V4Al23 (P63/mmc): theory against experiment

Lattice constant a
- calculated, r²SCAN: 7.623 Å
- expt.: 7.693 Å (V4Al23 type)

Lattice constant c
- calculated, r²SCAN: 16.91 Å
- expt.: 17.04 Å (V4Al23 type)

Density
- calculated, r²SCAN: 3.22 g/cm³
- expt.: 3.134 g/cm³ (X-ray)